Simulation summary

Calculations on orthorhombic HfTi2NiCu2Al3 in Amm2, No. 38 with r2SCAN yield an E_f of -0.46 eV/atom.
With r2SCAN, we obtain for hexagonal MgZr6Bi2 in P-62m, No. 189 an E_f of -0.22 eV/atom.
Calculations on RhCmO3 in Pnma with r2SCAN yield an E_f of -2.27 eV/atom.
With r2SCAN, we obtain for monoclinic Ta6O13 in C2/m, No. 12 an E_f of -2.87 eV/atom.
Calculations on monoclinic Ba2Pd6ZnSn in C2/m, No. 12 with r2SCAN yield an E_f of -0.58 eV/atom.
With r2SCAN, we obtain for orthorhombic FeIr3 in Pmmn, No. 59 an E_f of -0.07 eV/atom.
With r²SCAN+rVV10, we obtain for tetragonal SbICl8 in P4_1, No. 76 an E_f of -0.69 eV/atom.
Calculations on tetragonal Hf2Ni in I4/mcm, No. 140 with r2SCAN yield an E_f of -0.32 eV/atom.